First-principles data

A manganese dopant on a tantalum site (Mn(Ta)) in orthorhombic HfTaNb₆ (Amm2) (with 16.7% manganese) was studied in r²SCAN+rVV10, where its density of states within about 0.4 eV of the Fermi level equals 1.279 states/eV per atom.
Within vdW-DF2, V substituting for Pt (site 2 of 2) in Hf2Pt2Se3Te5 (P1) (1 in 4) is found to have a density of states within about 0.4 eV of the Fermi level of 0.315 states/eV per atom, a spin polarisation near the Fermi level of 32.39 %, a net spin moment of the cell of 1.242 μB and a largest spin moment on one atom of 1.574 μB.
Within DFT (r2SCAN), a neutral vacant antimony site (Va(Sb)) in trigonal GaGeSb (P-3m1) (24-atom host supercell) is found to have a density of states within about 0.4 eV of the Fermi level of 0.136 states/eV per atom.
Within rMS-RPBEl, a selenium dopant on a tellurium site (Se(Te)) (site 3 of 3) in monoclinic ZrTe₃ (P2₁/m) (1 in every 24 substituted) is found to have a density of states within about 0.4 eV of the Fermi level of 0.285 states/eV per atom.
Within v2-sregTM, monoclinic Au₃Sb₂ (P2₁/c) is found to have a density of states within about 0.4 eV of the Fermi level of 0.358 states/eV per atom.
A neutral vacant calcium site (Va(Ca)) in orthorhombic CaPdNiAl₅ (Imm2) (32-atom host supercell) was studied in r²SCAN+rVV10, where its density of states within about 0.4 eV of the Fermi level equals 0.374 states/eV per atom.
Within DFT (r2SCAN), a gallium dopant on an indium site (Ga(In)) in tetragonal Ir₃InAl₂ (P4/mmm) (1 in every 4 substituted) is found to have a density of states within about 0.4 eV of the Fermi level of 0.229 states/eV per atom.
Within DFT (PBEsol), a calcium dopant on an indium site (Ca(In)) (site 2 of 2) in InSb-IV (Cmcm) (with 16.7% calcium) is found to have a density of states within about 0.4 eV of the Fermi level of 0.380 states/eV per atom.
Within DFT (PBEsol), a neutral Pt-on-Sn antisite (next to 6 Pd and 3 Pt) in PdPtSn (P31m) (27-atom cell) is found to have a density of states within about 0.4 eV of the Fermi level of 0.447 states/eV per atom.
A silver dopant on a copper site (Ag(Cu)) in monoclinic YCu₂O₄ (C2/c) (1 in every 8 substituted) was studied in hybrid DFT (HSE06), where its density of states within about 0.4 eV of the Fermi level equals 0.000 states/eV per atom, its net spin moment of the cell equals 4 μB and its largest spin moment on one atom equals 0.711 μB.
Within DFT (PBEsol), tetragonal HfTi₄NbN₆ (P4/mmm) is found to have a density of states within about 0.4 eV of the Fermi level of 0.418 states/eV per atom.
Nb4Pd5 (I4/mmm) was studied in DFT (r2SCAN), where its density of states within about 0.4 eV of the Fermi level equals 0.783 states/eV per atom.
Within DFT (PBEsol), In4Ga (P-1) is found to have a density of states within about 0.4 eV of the Fermi level of 0.423 states/eV per atom.
tetragonal Ag₉Al₂Sn (P4/mmm) was studied in WC, where its density of states within about 0.4 eV of the Fermi level equals 0.295 states/eV per atom.
Within DFT (PBEsol), tetragonal MgAu₂Al (I4/mmm) (remark: doubtful: it relaxed to a cell whose proportions differ from the given one's by over 8%) is found to have a density of states within about 0.4 eV of the Fermi level of 0.268 states/eV per atom and an energy of mixing from Mg3Al and Au3Al in the I4/mmm structure of -353.7 meV/atom.
A zinc dopant on an aluminum site (Zn(Al)) in tetragonal Mg₄Pt₅Al (P4/mmm) (1 in every 4 substituted) was studied in BEEF-vdW, where its density of states within about 0.4 eV of the Fermi level equals 0.249 states/eV per atom.
Within r²SCAN+SOC, monoclinic WMo₃P₆As₂ (Cm) is found to have a density of states within about 0.4 eV of the Fermi level of 0.180 states/eV per atom.
An arsenic dopant on a germanium site (As(Ge)) in tetragonal Ru₄GeSi₃ (P4/mmm) (1 in every 4 substituted) was studied in BEEF-vdW, where its density of states within about 0.4 eV of the Fermi level equals 0.227 states/eV per atom.
A phosphorus dopant on an antimony site (P(Sb)) in tetragonal Ga₄N₂AsSb (P-4m2) (1 in every 4 substituted) was studied in hybrid DFT (HSE06) (remark: doubtful), where its density of states within about 0.4 eV of the Fermi level equals 0.085 states/eV per atom.
Within hybrid DFT (HSE06), V3W3Mo (P-1) is found to have a density of states within about 0.4 eV of the Fermi level of 0.611 states/eV per atom.
Neutral interstitial germanium (Geᵢ) in monoclinic La₃Pt₄Ge₂ (C2/m) (27-atom host supercell) was studied in BEEF-vdW, where its density of states within about 0.4 eV of the Fermi level equals 0.563 states/eV per atom.
A neutral vacant tungsten site (Va(W)) (site 1 of 2) in hexagonal Ti₂W₃N₅ (P-6m2) (40-atom host supercell) was studied in DFT (r2SCAN), where its density of states within about 0.4 eV of the Fermi level equals 0.351 states/eV per atom.
A vanadium dopant on a niobium site (site 2 of 2) in orthorhombic NbIr (Pmma) (1 in every 12 substituted) was studied in HISS, where its density of states within about 0.4 eV of the Fermi level equals 0.578 states/eV per atom.
Within DFT (PBEsol), La4NP2Sb (Cmcm) is found to have a density of states within about 0.4 eV of the Fermi level of 0.202 states/eV per atom.
Within DFT (PBEsol), Ge2Si3C2 (R3m) (remark: doubtful: it relaxed to a cell whose proportions differ from the given one's by over 8%) is found to have a density of states within about 0.4 eV of the Fermi level of 0.179 states/eV per atom.
hexagonal MgYPt₂P₂ (P6₃/mmc) was studied in DFT (r2SCAN), where its density of states within about 0.4 eV of the Fermi level equals 0.336 states/eV per atom.
Within DFT (r2SCAN), a cobalt dopant on a nickel site (Co(Ni)) in hexagonal Y₅NiPb₃ (P6₃/mcm) (1 in every 4 substituted) is found to have a density of states within about 0.4 eV of the Fermi level of 0.631 states/eV per atom.
Within SOGGA, rhombohedral Ag₄Al₃ (R3) is found to have a density of states within about 0.4 eV of the Fermi level of 0.298 states/eV per atom.
Within BEEF-vdW, a scandium dopant on a ruthenium site (Sc(Ru)) in CsCl-type TiRu (with 6.25% scandium) is found to have a density of states within about 0.4 eV of the Fermi level of 0.487 states/eV per atom.
trigonal Sc₆SnPbS (P3m1) was studied in SCAN, where its density of states within about 0.4 eV of the Fermi level equals 1.048 states/eV per atom.
trigonal PtNi₂Al₃ (P-3m1) was studied in DFT (r2SCAN), where its density of states within about 0.4 eV of the Fermi level equals 0.409 states/eV per atom.
A neutral W vacancy (site 2 of 2) in TiNbW2N4 (Pmm2) (32-atom cell) was studied in r²SCAN+rVV10, where its density of states within about 0.4 eV of the Fermi level equals 0.237 states/eV per atom.